1. Ta8C5 (R-3m): revPBE density of states within about 0.4 eV of the Fermi level 0.442 states/eV per atom